DFT results

Calculations on a regular In atom (as a self-trapping site) near the interface of amorphous HfO2 on amorphous In3GaZn2O8 (3.1 Å into the amorphous In3GaZn2O8 from interface 1, at a site bonded to 5 O) with HISS (remark: one site in one model; shallow levels aren't counted) yield a stable defect charge from VBM to CBM of amorphous In₃GaZn₂O₈ of 0.00 e.